First-principles data

[r2SCAN+rVV10] bare Ru(0001), reaction Ru(EtCp)2 → C14H17Ru* + H* (by C-H scission; Ru(EtCp)2 = bis(ethylcyclopentadienyl)ruthenium) at a full inhibitor layer of imidazole (bound by imidazole → C3H3N2* + ½ H2; 4.4 per nm²), less one molecule per cell,, 1.57 nm² cell: Bader net atomic charge of the reacting Ru at the saddle point = 0.15 e, Bader net atomic charge of the reacting C at the saddle point = -0.26 e, Bader net atomic charge of the reacting H at the saddle point = -0.06 e